Calculated properties

Formula, Case, Method, Au–Zn nearest-neighbour bond length for charge +1 [angstrom], Au–Zn nearest-neighbour bond length for charge 0 [angstrom], Au–Zn nearest-neighbour bond length for charge -1 [angstrom]
sphalerite zinc telluride, interstitial gold (Au_i), DD-RSH-CAM, 2.61, 2.67, 2.56